Simulation summary

a Si dangling bond (backed by two Si and one Ge) with added H near the interface of nitrided SiO2 on Si0.75Ge0.25(110) strained to Si, 0.7 Å into the Si0.75Ge0.25 from interface 1 / HISS (remark: one site in one model; shallow levels aren't counted; a lower structure may be missing) / stable charge across the gap of Si0.75Ge0.25: 0.00 e